Computed values

* tetragonal AgIn<sub>3</sub>P<sub>2</sub>Se<sub>2</sub> [P-4m2, No. 115]: r2SCAN and r2SCAN+rVV10 electronic permittivity 9.09, ionic permittivity 2.87, refractive index 3.02, birefringence 0.040, reflectance below the gap 0.252, electronic polarisability 37.0 Å³ per formula unit
* CdZnO2 [Pna21]: DFT (r2SCAN) electronic permittivity 5.83, ionic permittivity 5.23, refractive index 2.41, birefringence 0.040, reflectance below the gap 0.172, electronic polarisability 8.15 Å³ per formula unit